DFT results

At the HSE06 level, lanthanum incorporated on the aluminum sublattice (LaAl) in InAlP2 (No. 115) shows a distance from the La atom to its nearest neighbour, P (charge 0) of 2.77 Å and a displacement of the La atom from the lattice site (charge 0) of 0.03 Å.
At the HSE06 level, lanthanum incorporated on the aluminum sublattice (LaAl) in InAl3P4 (No. 215) (alloy with an ordered atomic arrangement) shows a distance from the La atom to its nearest neighbour, P (charge +1) of 2.75 Å, a displacement of the La atom from the lattice site (charge +1) of 0.41 Å, a distance from the La atom to its nearest neighbour, P (charge 0) of 2.77 Å and a displacement of the La atom from the lattice site (charge 0) of 0.07 Å.